Computed values

| formula | symmetry | system | theory | remark | result |
|---|---|---|---|---|---|
| O-atom adlayer on Ti5Si3(0001) (Si/Ti-terminated) | - | 10.4 O atoms/nm² | RPBE on rescaled rev-vdW-DF2 geometries | the same calculation in rev-vdW-DF2 missed its lab check on pure metals; metastable, as a structure with one of the layer's atoms under the surface lies lower | per-O average adsorption energy relative to gaseous H2O minus gaseous H2, negative if exothermic -1.27 eV |
| Mo(110)/w-Al0.67Sc0.33N(0001)/Mo(110) capacitor in short circuit | - | 8 cation planes thick, ordered alloy with zigzag chains of the rarer cation, bcc Mo strained to fit the film, abrupt single-domain model, polarized from bottom to top, with one N vacancy in the outermost layer at the bottom interface, one per 83 Å², neutral cell | RPBE on r²SCAN+rVV10 geometries | not checked against measurements | VFE (uncorrected, relative to N2 at 0 K) 1.78 eV |
| cubic NiAl | Pm-3m, No. 221 | P randomly substituted for Al, 2.8 per 100 lattice sites, or 6% of the Al sites, atoms at rest, averaged over directions | r²SCAN + Kubo-Greenwood on PBEsol geometries | - | ρ_res 7.2 μΩ cm; ρ_res/c (c = defect concentration) 2.5 μΩ cm per % of sites |
| wurtzite GaN | - | Li dopant on a Ga site neighboring an Al dopant on a Ga site, charge 0, spin 1, about C1 symmetry, nucleus: Al with 4 N at 1.84 to 1.92 Å, part of the defect, 3.86 Å from the atom with the most spin | PBEsol on HSE06 geometries | the isotropic part lacks core polarization | ²⁷Al isotropic hyperfine coupling constant -2.38 MHz; ²⁷Al dipolar hyperfine coupling b (A∥ = a_iso + 2b) 0.16 MHz |
| baddeleyite (ZrO2) | - | C dopant on an O site neighboring a C dopant on an O site, charge -1, spin 1/2, on the O site with 4 Zr at a mean 2.21 Å and the O site with 3 Zr at a mean 2.09 Å, about C1 symmetry, nucleus: Zr with 6 O at 2.03 to 2.51 Å and 1 C at 2.26 Å, 2.26 Å from the atom with the most spin | r²SCAN on HSE06 geometries | this charge is never the stable one | spin-up minus spin-down electron count in the atom's Voronoi cell 0.093 electrons |
| Zr on the Al site at the (101)[010] symmetric tilt grain boundary in θ-CuAl2 | - | substituting on the most open Al site, one solute atom per 0.92 nm² | DFT (r2SCAN) | not checked against measurements; a lower structure of the clean boundary exists | segregation energy from substitutional solution in the CuAl2 bulk (negative when the solute is bound) 0.07 eV |
| bare InP(110) | - | recoil ejection of In from the surface, kick along the outward normal to the In atom, which has 3 In-P bonds to the surface and lies 0.64 Å below the highest atom, 1.47 nm² cell at 0 K, one trajectory after a recoil of 6.812 eV | r²SCAN molecular dynamics | - | normal component of the In kinetic energy after 16.02 fs 6.22 eV; normal component of the In kinetic energy after 33.39 fs 5.07 eV; normal component of the In kinetic energy after 49.52 fs 4.01 eV; normal component of the In kinetic energy after 71 fs 3.46 eV; normal component of the In kinetic energy after 93.94 fs 3.07 eV; normal component of the In kinetic energy after 114.25 fs 2.69 eV |
| gaseous Mn(CF3)(CO)5⁺ | - | cation of: pentacarbonyl(trifluoromethyl)manganese | ωB97M-V//ωB97X-D3(BJ) | - | lowest-energy spin multiplicity 2 |
| α-cristobalite SiO2(101) with 4.9 single silanols per nm² | - | reaction Ni(CO)4 → Ni(CO)3* + CO (neutral ligand's displacement), 1.63 nm² cell | rev-vdW-DF2//r²SCAN+rVV10 | not checked against measurements | activation energy with respect to the adsorbed reactant 1.18 eV; relative energy of the transition state (zero = separated reactants) 0.80 eV; ΔE‡_rev (adsorbed products) 0.08 eV; energetic span of the reaction path, desorption included (largest rise from any state to a later one) 1.23 eV |
| cubic SiC | F-43m, No. 216 | C-site P at a perfect (undissociated) screw dislocation, Burgers vector 1/2⟨110⟩, line along ⟨110⟩, core structure: glide set, reconstructed with a double period, one defect per 12.3 Å of line | HSE06 on r²SCAN geometries | the same calculation in r2SCAN missed its lab check in Si | binding energy to the dislocation in charge state +1 (positive = attractive) 1.40 eV |
| hydroxylated α-Al2O3(0001) slab bearing 15.3 bridging OH per square nanometer of surface | - | band of the bend of OH bonded to two Al (the 2nd highest in wavenumber of 3 such; 2 modes per cell) at the reacting site before the step O-H* + SiPh(OMe)3 → O-SiPh(OMe)2* + MeOH, 1.4 nm² cell | r²SCAN+rVV10 | not checked against measurements; less sure, as it couples to atoms that were held | out-of-plane IR intensity per cell 4.6 km/mol |
| the reaction Ni(Me-amd)2* → Ni(Me-amd)* + Me-amd* on Ni/Si-terminated NiSi(111) precovered with 1.3 Me-amd per nm² | - | 1.54 nm² cell, Me-amd: N,N'-dimethylacetamidinate | r²SCAN+rVV10//rev-vdW-DF2 | the same calculation in rev-vdW-DF2 missed its lab check on clean surfaces' barriers; the surface itself rearranges | ETS − EIS, with the adsorbed reactant as initial state 0.65 eV; Ea,app (from the gas-phase reactant) -3.95 eV; transition-state energy relative to that on the clean surface, both referenced to the gas phase 1.14 eV |
| (Y, P) co-doped monoclinic Hf0.5Zr0.5O2 (P21/c) with 3.12% Y and 3.12% P on the cation sites | - | stress-free, one quasi-random Hf15Zr15YPO64 cell | r²SCAN+rVV10 | not checked against measurements | Hill bulk modulus, BH 180 GPa; VRH shear modulus 89 GPa |
| H-terminated Si(100)-(2×1) (one H per dimer atom) | - | band of the skeletal bend at CH bonded to two C and Si (mixed with the Si-C stretch of CH bonded to two C and Si; bend of CH bonded to two C; the lower in wavenumber of 2 such; one mode per cell) at the reacting site after the step Si-H* + CoCp2 → Si-C5H5* + CoH(C5H5), 1.2 nm² cell | r²SCAN+rVV10 | the product may have lower forms | fraction of the band's vibrational character from the assigned motion 35 % |
| sinoite (Si2N2O) | - | H interstitial neighboring a C dopant on a N site, in its lowest form at each charge | DFT (r2SCAN) | not checked against measurements | algebraically smallest eigenvalue of Pij, the elastic dipole tensor, in the 0 charge state (positive if the crystal expands) -0.2 eV; middle principal value of the elastic dipole tensor Pij at q = 0 (positive = expands the crystal) 2.3 eV; maximum eigenvalue of the elastic dipole tensor Pij for q = 0 (positive = expansive) 4.3 eV |
| In-Zn-O in the amorphous phase (In:Zn at. ratio 1:5) | - | Zn atom (neighbours O at 1.83, 1.86 and 1.95 Å; nearest metal Zn at 2.95 Å; 2.75 Å from the defect) at interstitial H (charge +1; as a hydroxyl; nearest metals Zn at 2.2 Å, Zn at 2.3 Å, Zn at 2.5 Å, Zn at 2.8 Å and Zn at 2.9 Å) | DFT (r2SCAN) | such values missed their lab check; a learned potential made the glass | ⁶⁷Zn quadrupolar coupling constant C_Q 58.0 MHz; ηQ 0.38 |
| amorphous phase of In-Ga-Zn-O with 2:1:2 cation stoichiometry | - | Zn atom (bonded to 4 O; 2.38 Å from the defect) at two interstitial H from a split H2 (charge 0; as one H on metal and a hydroxyl; the metals nearest to either H are In at 1.9 Å, Zn at 2.4 Å, Zn at 2.4 Å, Zn at 2.5 Å and Zn at 2.5 Å) | DFT (r2SCAN) | not checked against measurements; a learned potential made the glass; with the core hole its sign may differ | Zn 1s binding energy shift without final-state effects, relative to the Zn average in the defect-free film 0.38 eV; initial-state Zn 1s core-level binding energy shift relative to the same atom in the defect-free structure 0.25 eV |
| amorphous Si3N4 with 4.3 F and 4.3 NH per nm² | - | etch step (*N)2(*NH)SiF + HCl(g) → (*N)(*NH)SiClF + *NH (HCl breaking the Si-N back bond (to *N)), at the Si that starts bonded to F at 1.59, N at 1.69, N at 1.80 and N at 1.84 Å, whose 1.80 Å bond breaks, 1.16 nm² cell | r²SCAN+rVV10 | one patch of a glass that a learned potential made; one site of one small amorphous model; the surface is metastable, as it has a lower form | calculated HOMO–LUMO gap of the thin slab before the step, including surface states 4.04 eV; calculated band gap of the thin slab at the transition state, including surface states 4.01 eV |
| splitting of surface-bound SiBr3CH3 into surface-bound SiBr2CH3 and one bromine adatom on the silicon/titanium-terminated (131) face of C54 TiSi2 (a-axis shortest, c-axis longest) | - | - | rev-vdW-DF2 | this method missed its lab check | ETS − EIS, with the adsorbed reactant as initial state 0.11 eV; Ea,app (from the gas-phase reactant) -1.05 eV |
| HfO2 | Pca21 | F on O's site next to Sr on Hf's site, in its lowest form at each charge | hybrid DFT (HSE06) | not checked against measurements | (-1/-3) defect level above the top of the valence band 5.75 eV; pressure coefficient of ε(-1/-3) − EV 9 meV/GPa; pressure derivative of the (-1/-3) level depth below the conduction-band minimum -1 meV/GPa |
| the reaction Co(EtCp)2(g) + 28 N2O(g) → Co(s) + 14 CO2(g) + 9 H2(g) + 28 N2(g) | - | - | RPBE//rev-vdW-DF2 | this method missed its lab check, putting depositions too far uphill | electronic contribution to the reaction energy -65.45 eV; Gibbs free energy change at 200 °C for gaseous reactants and products each at 1 bar -82.87 eV; Gibbs free energy change at 300 °C for gaseous reactants and products each at 1 bar -85.91 eV; Gibbs free energy change at 400 °C for gaseous reactants and products each at 1 bar -89.03 eV |
| O-modified Al(111) (7.3 O nm⁻² added to the bare surface) | - | recoil ejection of AlO from the surface, kick along the outward normal to the group AlO as a whole with ligands that it shared with its neighbours, which has 8 Al-Al, 1 Al-O and 2 O-Al bonds to the surface and whose Al lies 0.70 Å below the highest atom, 0.83 nm² cell at 0 K, one trajectory after a recoil of 11.66 eV, the departing fragment being the kicked atoms with any ligands that hung on them, less any that have broken away | r²SCAN molecular dynamics | - | maximum decelerating force on the outgoing fragment 3.63 eV/Å; rise of the departing fragment at the peak restoring force 1.43 Å |
| cubic CaO | Fm-3m, No. 225 | in tension along [111], other stresses relaxed | RPBE | - | tensile stress (true) at 15% extension 26.1 GPa; tensile stress (true) at 17.5% extension 29.7 GPa |
| interfacial P replacing Si in the CSL-matched B20 CoSi(001)/TaN(0001) interface with Ta-terminated WC-type TaN | - | most stable site, one solute atom per 1.54 nm², matched at 8:21 surface cells, rotated by 0°, TaN strained by -0.5% and -1.5% | DFT (r2SCAN) | an idealized interface, with no sites tried inside the TaN; r2SCAN probably overstates its magnetism; the host has moments that may be an artifact; the interface was relaxed in a higher electronic state | distance between the phosphorus solute and its closest cobalt neighbor 2.16 Å; distance between the phosphorus solute and its closest tantalum neighbor 2.37 Å; distance between the phosphorus solute and its closest silicon neighbor 2.46 Å; Bader charge on the P solute atom -0.59 e; V_Voronoi of the P solute 11.2 Å3 |